Hg₃SeTe₂ (space group I4̄m2) | PBEsol | volume: 32.8 Å³/atom
C4Br4S3 (space group P-1) | r2SCAN+D3(BJ) | volume: 22.9 Å³/atom